Simulation summary

Q: What does HSE06 give for Hf substituting for La (site 4 of 4) in La4Au3Ag (Pm, monoclinic) (substituted fraction x = 1/16)?
A: The density of states within about 0.4 eV of the Fermi energy is 0.682 states/eV per atom.

Task: estimate the PBEsol+SOC result for ScIrCoIn (F-43m, cubic).
Answer: density of states within about 0.4 eV of the Fermi energy 0.457 states/eV per atom